DFT results

SG4 run on monoclinic PtPd₅Hf₁₀ in Cm, large pair separation finished: DOS near EF (about ±0.4 eV) = 0.767 states/eV per atom